| crystal | symmetry | case | theory | computed band gap E_g [eV] | expt. |
|---|---|---|---|---|---|
| LiCa2SbO | P4/mmm | - | HSE06 hybrid DFT | 1.0 | - |
| Bi3SbSe2Te4 | R3m | - | HSE06+D3(BJ) | 0.6 | - |
| B2 rhodium aluminide | Pm-3m | under biaxial strain of -3% in the (110) plane, other dimensions fixed | rev-vdW-DF2 | 0.0 | - |
| ScLaInSn | F-43m | - | HSE06 hybrid DFT | 0.0 | - |
| SrAl4O7 (strontium dialuminate) | C2/c | under biaxial strain of +2% in the (001) plane, other dimensions fixed | HSE06 hybrid DFT | 5.2 | SrAl4O7 (C2/c): optical gap 5.11 eV (powder, doped with 15% Dy3+, combustion synthesis, UV absorption) |
| PbTiF6 | Fm-3m | uniaxial strain ∥ [001]: +3% | DFT-LDA | 3.9 | - |
| CsIn5Bi2 | P3m1 | same cell size and shape as CsNa5Bi2 | DFT (PBEsol) | 0.0 | - |
| B5Bi2As2Sb | R3m | under biaxial strain of +2% in the (0001) plane, other dimensions fixed | mTASK | 0.4 | - |
| ordered Sn0.4Ge0.6S0.4Se0.6 | R3m | uniaxial strain ∥ [0001]: -2.25% | HSE06 hybrid DFT | 0.4 | - |
| ordered Lu2Se2.5S0.5 | P-1 | same cell size and shape as Y4Se5S | TPSSh | 2.0 | - |
| ordered Cd0.5Zn0.5S | P3m1 | - | HISS | 2.8 | - |
| SeF4 (selenium(IV) fluoride) | P2_1 | at 1 GPa | SCAN0 | 6.8 | - |